Au1 O2 (R-3m) by MACE-MPA-0 (machine-learned potential) (remark: doubtful: it includes the strain energy of another functional's geometry) → energy difference E − E(Fmmm, form 1) -137.8 meV atom⁻¹